Computed values

CaAu3Ge (P4/nmm, No. 129) | r2SCAN | formation energy: -0.49 eV/atom
HfTiCl4 (P1) | r²SCAN+D4 | formation energy: -1.82 eV/atom
TlSe-type thallium monosulfide | r2SCAN | formation energy: -0.33 eV/atom; vs expt.: formation enthalpy -52.72 kJ/mol (298 K)
ZnGa (R-3m) | r²SCAN+rVV10 | formation energy: 0.07 eV/atom
LaAuAl (I41md, No. 109) | r2SCAN | formation energy: -0.77 eV/atom
BaCu8As4 (I4/m, No. 87) | r2SCAN | formation energy: -0.27 eV/atom
InCr3O6 (R3, No. 146) | r²SCAN+U+rVV10 | formation energy: -2.23 eV/atom
wakefieldite (yttrium orthovanadate) | r2SCAN | formation energy: -3.29 eV/atom
K2Hg3Sn2F12 (C2/m, No. 12) | r²SCAN+rVV10 | formation energy: -2.46 eV/atom
CuHS (P2/c, No. 13) | r²SCAN+D4 | formation energy: -0.12 eV/atom
Ba3CdIn2 (P-3m1, No. 164) | PBE | formation energy: -0.40 eV/atom
211 MAX phase Zr2AlC | PBEsol | formation energy: -0.71 eV/atom
TlAlS2 (Pnma, No. 62) | r²SCAN+rVV10 | formation energy: -1.00 eV/atom
KHgAs (P4/nmm, No. 129) | r2SCAN | formation energy: -0.34 eV/atom
Li2Be3Si (P-3, No. 147) | r2SCAN | formation energy: -0.08 eV/atom
Dy2CuP2 (P63/mmc, No. 194) | r2SCAN | formation energy: -1.46 eV/atom